DFT results

Compound, Symmetry, System, Method, Remark, Result
Cu4Ge2HI4Br, P3m1, -, "r²SCAN with independent particles and HSE06's gap, at long wavelengths", -, long-wave birefringence by independent particles 0.116; long-wave refractive index by independent particles 2.45
TlAg2InO4, P-3m1, "temperature: 300, grain: 50", Boltzmann equation in r²SCAN, without scattering by electrons, mean lattice thermal conductivity at 300 K by the Boltzmann equation in r2SCAN 9.56 W/(m K); lattice thermal conductivity in its worst direction at 300 K by the Boltzmann equation in r2SCAN 8.46 W/(m K); ratio of the best direction's lattice thermal conductivity to the worst's at 300 K by the Boltzmann equation in r2SCAN 1.39; mean lattice thermal conductivity in r2SCAN at 300 K in grains of 50 nm 4.8 W/(m K)
LiCu4B10C10N10I5, Pm, -, HSE06, -, calculated band gap 0.10 eV
Li11Ga2Al7, R-3m, -, r2SCAN, -, bulk modulus 43 GPa
rock-salt CdTe, Fm-3m, (311) surface plane, r²SCAN+rVV10, -, surface energy 0.57 J/m²
NaAlTe2, P-1, -, r2SCAN, -, shear modulus 10 GPa; Young's modulus 25 GPa
Li2Ti3Pd2AuIn3, Imm2, (110) surface plane, r2SCAN, -, work function 3.34 eV
spinel MgGa2O4, Fd-3m, carriers: electrons, a thermal average over PBEsol's bands (fitted to HSE06's), -, electrons' conductivity mass on HSE06's bands 0.317 mₑ
Li2CrO3, C2/m, -, r2SCAN, -, largest atomic moment 1.66 μB; magnetisation 0.00 T; lead of parallel spins over the best other order -3 meV per magnetic atom
Sn2TeS, Pmn21, "temperature: 900, bands: hse06, carriers: holes, doping: 19", strained cells' stresses (r²SCAN+rVV10), -, "longitudinal modulus, as AMSET was given it 54 GPa"
RhSbSe, P2_13, -, r2SCAN, -, magnetic moment 0.00 μB per atom
CaPtIr2O6, Cmmm, -, r2SCAN, -, calculated band gap 0.00 eV